DFT results

compound, space group, system, method, result
Zr2CoP, P21/m, -, CHGNet 0.3.0 (machine-learned potential), V/N 16.7 A^3/atom
rhombohedral Nb2Li16N8O, R-3, "neutral lithium vacancy (next to 6 Li and 4 N), 27-atom cell, from the pure elements", SevenNet-l3i5 (machine-learned potential), energy of formation 1.94 eV